[r2SCAN] Sc16RuGa6Al8Si (Fm-3m): computed band gap = 0.00 eV
[HSE06] CmSI (Pmmn): computed band gap = 3.45 eV